When the (100) surface of Ru₃Ir in Imm2, #44 (6.8 Å film) is calculated with r²SCAN, the γ_surf is 3.56 J m-2.